Simulation summary

α-cristobalite SiO2(101) with 4.9 single silanols per nm², band of the bend of OH bonded to Si (mixed with the Si-O stretch of OH bonded to Si; motion of the slab's own bonds; one mode per cell) at the reacting site before the step O-H* + Hf(MeCp)2Me(OMe) → O-Hf(MeCp)2(OMe)* + CH4, 1.6 nm² cell by GGA-PBEsol (remark: not checked against measurements) => I$_{IR}$ per cell (E ⊥ surface) 11 km/mol
Si (001) (2×1 phase, H-capped elsewhere), band of the antisymmetric deformation of GeH3 bonded to Ge (2 modes per cell) at the reacting site after the step Ge2H6(g) → Ge2H5* + H* (at the two atoms of one dimer (bare Ge and bare Ge)), cell area 2.4 nm² by GGA-PBEsol (remark: not checked against measurements; the product may have lower forms) => I$_{IR}$ per cell (E ⊥ surface) 11 km/mol